Calculated properties

| Formula | Symmetry | System | Method | Remark | Result |
|---|---|---|---|---|---|
| InGaZnO₄ (amorphous, low density, 5.53 g/cm³) | - | mean spectrum of 8 random O atoms, pristine structure from quench run 1, 1 eV line broadening, absolute energy scale set by the measured peak of ZnO | r2SCAN with a full core hole | not checked against measurements; a learned potential made the glass | peak photoabsorption cross section in the single-peaked O K-edge spectrum 0.92 Mb |
| otherwise hydrogen-terminated Si(001) 2x1 surface | - | reaction B2H6(g) → BH3* + BH3(g) (dissociative adsorption) at the two atoms of one dimer (bare Ge and bare Ge), 2.36 nm² supercell | r2SCAN+rVV10 | this method missed its lab check on barriers; the products lie above the transition state; the saddle covers only part of the step | activation barrier relative to the adsorbed state 0.42 eV; ΔE‡ measured from the infinitely separated reactants 0.09 eV; overall energy barrier including desorption (largest rise from any state to a later one) 0.83 eV |
| Ru | P6₃/mmc | vacancy-mediated aluminum diffusion, substituting for Ru, as a complex with a vacant Ru site | optB86b-vdW on r2SCAN geometries | not checked against measurements | activation energy for migration in three dimensions 2.07 eV; energy of the highest solute–vacancy exchange transition state above the lowest-energy solute–vacancy pair 0.82 eV; E_b(solute–vacancy), with E_b > 0 for attraction 0.25 eV |
| H⁻ + TaHF⁺ ion-pair channel of gas-phase TaH₂F under electron impact | - | - | ωB97M-V//ωB97X-D3(BJ) | not checked against measurements | reaction threshold energy from thermochemistry at 0 K 10.11 eV |
| polar Pca2_1 Hf₀.₅Zr₀.₅O₂(111) slab between the (0001) faces of two ruthenium electrodes shorted together | - | 6 cation planes thick, ordered alloy, hcp Ru strained to fit the film, abrupt single-domain model, polarization counted from cubic fluorite, with 1 O removed for each outermost cation at its top interface, polarized away from the top interface | r2SCAN+rVV10 | not checked against measurements | mid-film out-of-plane polarization as a fraction of the bulk value 118 % |
| free-standing (011) slab of polar orthorhombic (Pca21) Hf₀.₅Zr₀.₅O₂ with 8 cation layers | - | P ∥ c, alternating Hf/Zr planes, 1 HF(ads)/37 Å² on each face | r2SCAN+rVV10 | not checked against measurements; it may have no barrier to the lower form; only metastable | interlayer spacing between cation layers 7 and 8 (numbered from the positively polarized surface) 1.575 Å |
| cubic BP | - | substitutional iron on the boron site (Fe_B) | HSE06 | - | distance between Fe and its nearest neighbor P in the +1 charge state 2.10 Å; off-centre displacement of the Fe atom at charge +1 0.09 Å; distance between Fe and its nearest neighbor P in the 0 charge state 2.11 Å; off-centre displacement of the Fe atom at charge 0 0.09 Å; distance between Fe and its nearest neighbor P in the -1 charge state 2.09 Å; off-centre displacement of the Fe atom at charge -1 0.06 Å |
| amorphous InGaZnO_x (In/Ga/Zn molar ratio 4/2/3) | - | In atom (bonded to 5 O; 3.93 Å from the defect) at an O vacancy holding one H (charge -1; as H on metal; the missing O was bonded to 2 In and 2 Zn; nearest metals Zn at 1.8 Å, Zn at 1.9 Å, In at 2.1 Å, In at 2.5 Å and Zn at 3.6 Å) | r²SCAN | such values missed their lab check, which had only other elements; a learned potential made the glass; it may ionize in a larger cell; metals trap two of the electrons, and in HSE06 such forms are almost never as stable as charge +1 | C_Q(¹¹⁵In) 190 MHz; asymmetry η_Q of the quadrupole coupling tensor 0.88 |